formula	system	functional	remark	core-level Hf 4f7/2 binding energy (from the vacuum level of the adsorbate-free surface, calibrated to one measured line) [eV]
bare monoclinic HfO2(-111)	surface Hf atom (bonded to 6 O, and to C of the adsorbate; 0.7 Å below the adsorbate-free surface's top heavy atom) beside the adsorbed product of the step GaEt3 → GaEt2* + Et*, coverage 0.76 per nm²	r²SCAN ΔSCF on r²SCAN+rVV10 geometries	its lab check passed, but had no case like this; its calibration, in a metal, may not carry over; the product may have lower forms; less sure for a transition metal in a compound	21.09